DFT results

- Ge at the Σ5 (310)[001] symmetric tilt grain boundary in bcc Mo, one solute atom per 0.78 nm²: r²SCAN (remark: not checked against measurements) free-surface segregation energy from a substitutional site in bulk Mo (negative if bound) (solute left where the cleavage finds it) -2.17 eV
- diamond cubic Si (Fd-3m), As on Si's site next to Pt on Si's site, charge 0, spin 1/2, about Cs symmetry: PBEsol on HSE06 geometries net spin on all the As atoms 0.02 electrons, net spin on all the Pt atoms 0.17 electrons, net spin on all the Si atoms 0.81 electrons
- formation of CH3CNCH3* and H* from adsorbed CH3CHNCH3 on (010)-oriented ScSi with Sc/Si surface termination (Miller indices for c < a < b): harmonic transition-state theory on optB88-vdW//rev-vdW-DF2 (remark: the same calculation in rev-vdW-DF2 missed its lab check on barriers; the program warned about an electronic state) log10 of the forward rate constant in s⁻¹ (200 °C) 7.5, log10 of the forward rate constant in s⁻¹ (300 °C) 8.5, log10 of the forward rate constant in s⁻¹ (400 °C) 9.2, log10 of the backward rate constant in s⁻¹ (300 °C, per site at unit coverages) 6.6, log10 of the reaction probability per collision from the gas (300 °C) 0.0
- amorphous In-Ga-O with In:Ga = 3:1, In atom (bonded to 5 O; 3.66 Å from the defect) at an O vacancy holding one H (charge +1; as H on metal; the missing O was bonded to 1 In and 2 Ga; nearest metals Ga at 2.1 Å, In at 2.3 Å, Ga at 2.7 Å, Ga at 3.3 Å and In at 3.5 Å): r²SCAN (remark: such values missed their lab check, which had only other elements; a learned potential made the glass) quadrupole coupling C_Q of ¹¹⁵In 317 MHz, field-gradient asymmetry η 0.55